Simulation summary

amorphous Al2O3 with 7.2 OH per nm², Cl atom (bonded to Zr; one of 3 alike) of intact adsorbed ZrCl4, coverage 0.90 per nm²; r2SCAN+rVV10 (remark: one small patch, and a learned potential made the glass; the surface is metastable, as it has a lower form; a bond of the surface opens); bond length Cl-Zr 2.38 Å; height above the adsorbate-free surface's top heavy atom 2.4 Å